First-principles data

1. ligand-exchange reaction SiH(N(CH3)2)3 + SiH2Cl2 → SiHCl(N(CH3)2)2 + SiH2ClN(CH3)2 in the gas phase: ωB97X-D3(BJ) new Si–Cl bond length in the first product 2.08 Å, Mayer bond order of the new Si-Cl bond in the first product 1.10, partial atomic charge (Hirshfeld) on Si in product 1 0.40 e, new Si–N bond length in the second product 1.70 Å, Mayer bond order of the second product's new silicon–nitrogen bond 1.21, Hirshfeld charge of the silicon atom in the second product 0.36 e